| formula | space group | case | functional | ¹⁴N nuclear quadrupole coupling constant [MHz] | integrated spin magnetization in the atom's Voronoi volume [electrons] |
|---|---|---|---|---|---|
| wurtzite AlN | P63mc | N on Al's site, charge -3, spin 1/2, about C1 symmetry, nucleus: N with 1 N at 1.34 Å and 2 Al at 1.79 to 1.97 Å, part of the defect and with the most spin | r²SCAN on HSE06 geometries | -4.50 | 0.436 |